## CsRbAgAuSSe [P1]
r2SCAN meta-GGA results
mixing energy relative to CsRbAg2SSe and CsRbAu2SSe in the Amm2 structure: -10.60 meV per atom